Computed values

r2SCAN+rVV10 run on MgZnSbN3 (space group Cmc21) finished: bulk modulus = 138 GPa
r2SCAN run on Na2O2 (space group P-62m) finished: bulk modulus = 58 GPa
r2SCAN run on In3GaN4 (space group #31) finished: bulk modulus = 152 GPa
r2SCAN run on lanthanum oxyselenide (space group #164) finished: bulk modulus = 97 GPa
r2SCAN run on Ni8Zn2N3 (space group #65) finished: bulk modulus = 213 GPa
r2SCAN run on Li3CuGa2Al2Ge8N16 (space group #1) finished: bulk modulus = 170 GPa
r2SCAN run on Hf4ZrNi15 (space group #123) finished: bulk modulus = 196 GPa
r2SCAN run on Mg4Ga2N (space group I41/amd) finished: bulk modulus = 74 GPa
LDA run on KAg2Au3 (space group #65) finished: bulk modulus = 97 GPa
r2SCAN+rVV10 run on CdIn2GeAs4 (space group #121) finished: bulk modulus = 62 GPa
r2SCAN run on EuHfS3 (space group Pnma) finished: bulk modulus = 78 GPa
r2SCAN run on Ti12Rh8Au5 (space group I4/mmm) finished: bulk modulus = 173 GPa
PBEsol run on Rh4Pd2Pt (space group #166) finished: bulk modulus = 265 GPa
r2SCAN+rVV10 run on Cs11InNb4Te4S12 (space group #1) finished: bulk modulus = 15 GPa
r2SCAN run on W2SeS3 (space group P63/mmc) finished: bulk modulus = 41 GPa
LDA run on Hf3Ir4Si4 (space group #71) finished: bulk modulus = 241 GPa
r2SCAN+rVV10 run on Rb6CuZnNb3Te12 (space group P-1) finished: bulk modulus = 15 GPa
r2SCAN run on Ba2Sr2HfZr3O12 (space group #14) finished: bulk modulus = 160 GPa
r2SCAN run on NiIrWO6 (space group Cmm2) finished: bulk modulus = 215 GPa
r2SCAN run on Ni3CoO6 (space group #7) finished: bulk modulus = 242 GPa
r2SCAN run on NdYB2N4 (space group #1) finished: bulk modulus = 161 GPa
r2SCAN run on Ba2Zr2Al7 (space group #164) finished: bulk modulus = 26 GPa
r2SCAN run on ScZr2Co3Sb3 (space group #44) finished: bulk modulus = 134 GPa
r2SCAN run on ullmannite-type PdSbS (space group #198) finished: bulk modulus = 95 GPa
r2SCAN run on HfTiIr2Pt4 (space group #139) finished: bulk modulus = 275 GPa
r2SCAN run on FeNi7N (space group #51) finished: bulk modulus = 204 GPa
r2SCAN run on B4AsP3 (space group #31) finished: bulk modulus = 163 GPa
r2SCAN run on Ba3Rh2O9 (space group #167) finished: bulk modulus = 80 GPa
r2SCAN run on Ta8SeS (space group #12) finished: bulk modulus = 98 GPa
r2SCAN run on TaGeAs (space group Pnma) finished: bulk modulus = 153 GPa
r2SCAN+U run on LaBi8Fe7(BO3)16 (space group #2) finished: bulk modulus = 132 GPa
r2SCAN run on TlIn(BO3)2 (space group #148) finished: bulk modulus = 157 GPa